methylated amorphous SiO2 (a model of SiOCH), with 2.8 Si-CH3 and 1.4 OH per nm², reaction O-H* + Si(nPr)(OMe)3 → O-Si(nPr)(OMe)2* + MeOH (Si(nPr)(OMe)3 = trimethoxy(propyl)silane), 1.45 nm² cell, gas at 10 Pa
functional: transition-state theory on r2SCAN+rVV10
remark: this method missed its lab check on sticking probabilities; one patch of a glass that a learned potential made; the saddle covers only part of the step; the slab may have a lower form
Arrhenius activation energy of the surface reaction starting from the adsorbed state at 250 °C: 1.17 eV
log10 of the attempt frequency for reaction from the adsorbed state in s⁻¹ at 250 °C: 10.7
decadic logarithm of the rate coefficient in s⁻¹ for reaction out of the adsorbed state at 250 °C: -0.5
log10 k$_r$ (reverse reaction, k$_r$ in s⁻¹) at 250 °C: -1.5
log10 of the reaction probability per impingement at T = 250 °C: -11.6

amorphous Al$_2$O$_3$ with 7.2 OH/nm², reaction [C6H5N]H* + Mo(NMe2)4 → [C6H5N]Mo(NMe2)3* + HNMe2 (Mo(NMe2)4 = tetrakis(dimethylamido)molybdenum) at a full inhibitor layer of aniline (bound by aniline + OH* → C6H6N* + H2O; 4.5 per nm²), less one molecule per cell,, in-plane cell area 1.11 nm², pressure of the gas 10 Pa
functional: transition-state theory on HSE06-D3(BJ)//r2SCAN+rVV10
remark: not checked against measurements; an unconfirmed saddle; its electronic state is in doubt; one patch of a glass that a learned potential made; the slab has a lower form; with estimated vibrations
Arrhenius activation energy of the surface reaction starting from the adsorbed state at 250 °C: 2.60 eV
decadic logarithm of the rate coefficient in s⁻¹ for reaction out of the adsorbed state at 250 °C: -15.6
log10 k$_r$ (reverse reaction, k$_r$ in s⁻¹) at 250 °C: 11.1
log10 of the reaction probability per impingement at T = 250 °C: -27.8

amorphous Si3N4 with 4.3 NH2 and 4.3 NH per nm², reaction [C2H3O2]* + Mo(CO)6 → [C2H3O2]Mo(CO)5* + CO at a full inhibitor layer of acetic acid (bound by AcOH + NH2* → C2H3O2* + NH3; 4.3 per nm²), less one molecule per cell,, 1.16 nm² cell, gas at 10 Pa
functional: transition-state theory on HSE06-D3(BJ)//r2SCAN+rVV10
remark: not checked against measurements; its edge-sharing tetrahedra may be unusually reactive; one patch of a glass that a learned potential made; the slab has a lower form; with estimated vibrations
Arrhenius activation energy of the surface reaction starting from the adsorbed state at 250 °C: 1.26 eV
decadic logarithm of the rate coefficient in s⁻¹ for reaction out of the adsorbed state at 250 °C: 0.7
log10 k$_r$ (reverse reaction, k$_r$ in s⁻¹) at 250 °C: 6.8
log10 of the reaction probability per impingement at T = 250 °C: -10.6

bare Ru(0001), reaction [C4H9S]* + AlCl3 → Cl* + [C4H9S]AlCl2 at a full inhibitor layer of butanethiol (bound by BuSH → C4H9S* + ½ H2; 5.7 per nm²), 1.57 nm² cell, gas at 10 Pa
functional: transition-state theory on optB88-vdW//r2SCAN+rVV10
remark: not checked against measurements; from a constrained structure, not a true saddle; the top may be a constrained point on the way into the layer; with estimated vibrations
Arrhenius activation energy of the surface reaction starting from the adsorbed state at 250 °C: 2.21 eV
decadic logarithm of the rate coefficient in s⁻¹ for reaction out of the adsorbed state at 250 °C: -7.8
log10 k$_r$ (reverse reaction, k$_r$ in s⁻¹) at 250 °C: 6.5
log10 of the reaction probability per impingement at T = 250 °C: -20.3

bare W(110), reaction Hf(NEtMe)4 → C12H31HfN4* + H* (by C-H scission; Hf(NEtMe)4 = tetrakis(ethylmethylamido)hafnium) at a full inhibitor layer of butanethiol (bound by BuSH → C4H9* + S* + ½ H2; 2.7 per nm²), less one molecule per cell,, 1.48 nm² cell, gas at 10 Pa
functional: transition-state theory on r2SCAN+rVV10
remark: not checked against measurements; with estimated vibrations
Arrhenius activation energy of the surface reaction starting from the adsorbed state at 250 °C: 0.29 eV
log10 of the attempt frequency for reaction from the adsorbed state in s⁻¹ at 250 °C: 9.4
decadic logarithm of the rate coefficient in s⁻¹ for reaction out of the adsorbed state at 250 °C: 6.6
log10 of the reaction probability per impingement at T = 250 °C: -2.7

bare (100) face of TiN, reaction toluidine → C7H8N* + H* (by C-H scission, on the surface's metal atoms; toluidine = p-toluidine), in-plane cell area 1.16 nm², pressure of the gas 10 Pa
functional: transition-state theory on r2SCAN+rVV10
remark: this method missed its lab check on sticking probabilities
Arrhenius activation energy of the surface reaction starting from the adsorbed state at 250 °C: 1.40 eV
log10 of the attempt frequency for reaction from the adsorbed state in s⁻¹ at 250 °C: 13.2
decadic logarithm of the rate coefficient in s⁻¹ for reaction out of the adsorbed state at 250 °C: -0.3
log10 k$_r$ (reverse reaction, k$_r$ in s⁻¹) at 250 °C: 6.7
log10 of the reaction probability per impingement at T = 250 °C: -4.9

amorphous HfO$_2$ with 6.7 OH/nm², reaction O-H* + Ru(EtCp)2 → O-Ru(EtCp)* + EtCpH (Ru(EtCp)2 = bis(ethylcyclopentadienyl)ruthenium) at a full inhibitor layer of 3-hexyne (bound by hexyne + H* → C6H11*; 2.5 per nm²), less one molecule per cell,, in-plane cell area 1.19 nm², pressure of the gas 10 Pa
functional: transition-state theory on r2SCAN+rVV10
remark: not checked against measurements; crowded by its periodic images; from a constrained structure, not a true saddle; one patch of a glass that a learned potential made; with estimated vibrations
Arrhenius activation energy of the surface reaction starting from the adsorbed state at 250 °C: 2.30 eV
log10 of the attempt frequency for reaction from the adsorbed state in s⁻¹ at 250 °C: 12.5
decadic logarithm of the rate coefficient in s⁻¹ for reaction out of the adsorbed state at 250 °C: -9.7